Computed values

Within HISS, a regular C-C bond with an added N atom near the SiO2/polar-face 4H-SiC interface (model 4) (interface 1 (SiO2 on the silicon face, (0001), of 4H-SiC), 1.1 Å into the 4H-SiC) (remark: one site in one model; the passivant doesn't stay bonded at the defect; the defect moves or rebonds away from this site; includes a wider rearrangement of the stack; not checked against measurements) is found to have an energy gain on capture of a free N atom (positive if bound) without change of the charge state 0 of 3.73 eV and a binding energy relative to an isolated N atom with the Fermi level at midgap of 4H-SiC (positive = bound) of 3.73 eV. Within r²SCAN+rVV10, the reaction O-SiH2Me* + NH3 → O-SiHMe(NH2)* + H2 (co-reactant's ligand exchange; following O-H* + SiH3Me → O-SiH2Me* + H2; the grafted Si is bonded to one O of the surface) on α-cristobalite SiO2(101) with a single-silanol density of 4.9 nm⁻² (1.63 nm² supercell) is found to have a highest occupied level of the slab relative to the vacuum level after the reaction and removal of any gaseous product of -7.13 eV, a slab LUMO energy relative to vacuum after the reaction step (any gaseous product removed) of -1.14 eV and a change in outward dipole moment per cell from the pre-reaction to the post-reaction surface (any gaseous product removed) of 0.30 e Å.